Computed values

1. InGaZnO$_{4}$ in P2/m, vanadium-for-gallium substitution, Ga/Zn row ordering, q = +1, S = 1/2, near-Cs symmetry: r2SCAN on HSE06 geometries net spin on all the Ga atoms 0.00 electrons, net spin on all the In atoms 0.01 electrons, net spin on all the O atoms 0.03 electrons, net spin on all the V atoms 0.96 electrons, net spin on all the Zn atoms 0.01 electrons